crystal	symmetry	system	functional	result
NiAs-type CrSe	-	double counting: fixed, kelvin: 600	PBEsol+DMFT at 600 K with a fixed double counting, paramagnetic	paramagnet's gap by DMFT 0.0 eV; paramagnet's largest lasting local moment along one axis by DMFT 4.0 μB; largest instantaneous local moment along one axis by DMFT 4.12 μB
BaNb3O7	I-4m2	double counting: following, kelvin: 600	PBEsol+DMFT at 600 K, paramagnetic	paramagnet's gap by DMFT 0.0 eV; mass enhancement by DMFT 1.1; electronic heat capacity coefficient γ by DMFT, per formula unit 4.9 mJ/(mol K²); paramagnet's largest lasting local moment along one axis by DMFT 0.1 μB; largest instantaneous local moment along one axis by DMFT 1.49 μB